DFT results

* second intermediate in the aqueous cleavage of the Si-C bond of Si(OH)3-CH2SiH3 (a cluster model of SiC or SiCO) by acid hydrolysis with H3O⁺, 3 further explicit waters, etchant at 1 mol/L, dissociative path; at this point: with the bond broken and nothing in its place: ωB97M-V/SMD//B3LYP-D4 intrinsic atomic orbital partial charge on the central silicon atom 1.88 e, q_IAO(leaving C) -0.89 e
* third intermediate in the aqueous cleavage of the Si-Ge bond of Si(GeH3)2(OH)-GeH3 (a cluster model of SiGe) by HF2⁻, 3 further explicit waters, etchant at 1 mol/L, associative path; at this point: with the bond broken and a new group on the center: ωB97M-V/SMD//B3LYP-D4 intrinsic atomic orbital partial charge on the central silicon atom 1.18 e, q_IAO(leaving Ge) -0.35 e, WBI(Si–F, new bond) 0.59
* third transition state in the aqueous cleavage of the Si-Si bond of Si(OSiH3)(SiH3)(OH)-SiH3 (a cluster model of silicon with oxygen) by OH⁻, 3 further explicit waters, etchant at 1 mol/L, associative path; at this point: H transfer: ωB97M-V/SMD//B3LYP-D4 intrinsic atomic orbital partial charge on the central silicon atom 1.51 e, q_IAO(leaving Si) -0.04 e
* second intermediate in the aqueous cleavage of the Si-Si bond of Si(SiH3)F2-SiH3 (a cluster model of silicon) by water, 3 further explicit waters, in pure water, associative path; at this point: with the bond broken and a new group on the center: ωB97M-V/SMD//B3LYP-D4 intrinsic atomic orbital partial charge on the central silicon atom 1.62 e, q_IAO(leaving Si) -0.23 e, WBI(Si–O, new bond) 0.80
* the third transition state in the aqueous cleavage of the Si-Si bond of Si(OH)3-SiH3 (a cluster model of silicon) by OH⁻ with N(CH3)4⁺, 3 further explicit waters, etchant at 1 mol/L, its parts already together, associative path; at this point: H transfer: ωB97M-V/SMD//B3LYP-D4 intrinsic atomic orbital partial charge on the central silicon atom 1.91 e, q_IAO(leaving Si) -0.07 e
* second intermediate in the aqueous oxidation of the Si-Sn bond of SiF3-SnH3 (a cluster model of SiGeSn) by HO2⁻, 3 further explicit waters, etchant at 1 mol/L, multistep oxidation; at this point: with the bond broken and a new group on the center: ωB97M-V/SMD//B3LYP-D4 intrinsic atomic orbital partial charge on the central silicon atom 2.11 e, q_IAO(leaving Sn) -0.08 e, WBI(Si–O, new bond) 0.89
* the third transition state in the aqueous cleavage of the Si-Si bond of Si(SiH3)(SnH3)(OH)-SiH3 (a cluster model of SiGeSn) by OH⁻, 3 further explicit waters, etchant at 1 mol/L, associative path; at this point: H transfer: ωB97M-V/SMD//B3LYP-D4 intrinsic atomic orbital partial charge on the central silicon atom 1.02 e, q_IAO(leaving Si) -0.05 e
* third transition state in the aqueous cleavage of the Si-Si bond of SiH2(OH)-Si(OH)3 (a cluster model of silicon) by water, 3 further explicit waters, in pure water, associative path; at this point: 3 H transfers: ωB97M-V/SMD//B3LYP-D4 intrinsic atomic orbital partial charge on the central silicon atom 1.35 e, q_IAO(leaving Si) 1.12 e
* third transition state in the aqueous cleavage of the Si-Ge bond of SiH2(OH)-GeH3 (a cluster model of SiGe) by water, 3 further explicit waters, in pure water, associative path; at this point: 2 H transfers: ωB97M-V/SMD//B3LYP-D4 intrinsic atomic orbital partial charge on the central silicon atom 1.36 e, q_IAO(leaving Ge) -0.12 e
* third transition state in the aqueous cleavage of the Si-Si bond of Si(OH)3-SiH3 (a cluster model of silicon) by HF2⁻ with NH4⁺, 3 further explicit waters, etchant at 1 mol/L, its parts already together, associative path; at this point: Si-F forms and H transfer: ωB97M-V/SMD//B3LYP-D4 intrinsic atomic orbital partial charge on the central silicon atom 1.98 e, q_IAO(leaving Si) -0.29 e, Wiberg index of the developing Si···F bond 0.19
* second transition state in the aqueous cleavage of the Si-Si bond of SiH2-Si on an edge of a ten-atom cage cut from silicon and capped with H, as on a (100) face (a cluster model of silicon) by water, 3 further explicit waters, in pure water, direct path with no adduct; at this point: 2 H transfers: ωB97M-V/SMD//B3LYP-D4 intrinsic atomic orbital partial charge on the central silicon atom 0.88 e, q_IAO(leaving Si) -0.20 e
* second intermediate in the aqueous cleavage of the Si-C bond of Si(CH2SiH3)2(OH)-CH2SiH3 (a cluster model of SiC or SiCO) by acid hydrolysis with H3O⁺, 3 further explicit waters, etchant at 1 mol/L, dissociative path; at this point: with the bond broken and nothing in its place: ωB97M-V/SMD//B3LYP-D4 intrinsic atomic orbital partial charge on the central silicon atom 1.62 e, q_IAO(leaving C) -0.89 e
* third intermediate in the aqueous cleavage of the Si-Si bond of SiH(NH2)2-SiH3 (a cluster model of silicon-rich nitride) by HF2⁻, 3 further explicit waters, etchant at 1 mol/L, associative path; at this point: with the bond broken and a new group on the center: ωB97M-V/SMD//B3LYP-D4 intrinsic atomic orbital partial charge on the central silicon atom 1.66 e, q_IAO(leaving Si) -0.31 e
* second intermediate in the aqueous oxidation of the Si-Si bond of SiF-Si across the dimer of a nine-atom cage cut from Si(100) and capped with H (a cluster model of silicon) by HO2⁻, 3 further explicit waters, etchant at 1 mol/L, multistep oxidation; at this point: with the bond broken and a new group on the center: ωB97M-V/SMD//B3LYP-D4 intrinsic atomic orbital partial charge on the central silicon atom 1.13 e, q_IAO(leaving Si) -0.43 e, WBI(Si–O, new bond) 0.80
* second intermediate in the aqueous cleavage of the Si-H bond of SiH(GeH3)F-H (a cluster model of SiGe) by OH⁻, 3 further explicit waters, etchant at 1 mol/L, associative path; at this point: with the bond broken and a new group on the center: ωB97M-V/SMD//B3LYP-D4 intrinsic atomic orbital partial charge on the central silicon atom 1.31 e, q_IAO(leaving H) -0.45 e, WBI(Si–O, new bond) 0.85
* the third transition state in the aqueous cleavage of the Si-Si bond of SiHF-Si on an edge of a ten-atom cage cut from silicon and capped with H, as on a (100) face (a cluster model of silicon) by OH⁻, 3 further explicit waters, etchant at 1 mol/L, associative path; at this point: H transfer: ωB97M-V/SMD//B3LYP-D4 intrinsic atomic orbital partial charge on the central silicon atom 1.29 e, q_IAO(leaving Si) -0.21 e